Simulation summary

Q: What does MACE-MPA-0 (machine-learned potential) give for MnGaGe (P4/nmm) (uniaxial strain ∥ [100]: -2.4%)?
A: The total energy per atom referenced to zero strain is 3.345 meV/atom and the uniaxial normal stress (compression negative) is -2.963 GPa.

Task: estimate the r2SCAN+SOC result for In5N2P2As (R3m) ((0001) in-plane biaxial strain of +0.8%).
Answer: density of states N(E) averaged over approximately EF ± 0.2 eV 0.069 states/eV per atom